We ran DFT (r2SCAN) on tetragonal K2NaZnF6 in I4/m, no. 87 (remark: doubtful: the average over energy may be far from the value at the Fermi level itself, and can even change the other way) and found that its average DOS within approximately ±0.2 eV of the Fermi level is 0.842 states/eV per atom.